First-principles data

With r²SCAN on HSE06 geometries, we obtain for Ca on Al's site next to N on O's site in alpha-Al2O3 (R-3c) (charge -1, spin 1/2, about C1 symmetry, nucleus: Al with 5 O at 1.87 to 1.99 Å and 1 N at 1.90 Å, 1.9 Å from the atom with the most spin) (remark: the isotropic part lacks core polarization) a ²⁷Al Fermi contact coupling A$_{iso}$ of -31.8 MHz and a ²⁷Al anisotropic hyperfine constant b (A∥ = a + 2b) of 0.97 MHz.
With DD-PBE0 on HSE06 geometries, we obtain for a defect pair of substitutional calcium on the aluminum site and substitutional carbon on the nitrogen site in wurtzite AlN (P6$_3$mc) (charge -1, spin 1/2, about C3v symmetry, nucleus: Al with 4 N at 1.87 to 1.89 Å, 4.16 Å from the atom with the most spin, mean of 6 alike) (remark: the isotropic part lacks core polarization) a ²⁷Al Fermi contact coupling A$_{iso}$ of 1.06 MHz and a ²⁷Al anisotropic hyperfine constant b (A∥ = a + 2b) of 0.48 MHz.